Simulation summary

[LDA (CP2K, on a learned potential's structure)] Σ11(113) grain boundary in Cu with substitutional O at the loose site and a vacancy at the tight site in a 3-fold supercell: specific resistance = 0.538 fΩ m²
[r2SCAN (our DFT code, on a learned potential's structure, mesh ang: 24, spin orbit: True)] Σ = 19 (331) grain boundary in Ir with O inserted into cavity 1: ΔE_seg per defect = -1.68 eV, grain boundary energy = -0.21 J/m2
[ωB97M-V (PySCF)] the insertion of GeClBr into H3C-SiH3: singlet–triplet splitting of the attacking species = 260.63 kJ/mol
[r²SCAN] Ru (11-23) GB with O_i (site 1) + S_i (site 2) + V_Ru (loose site) + O_Ru (tight site): excess volume = 1.56 Å, specific resistance = 1.236 fΩ m²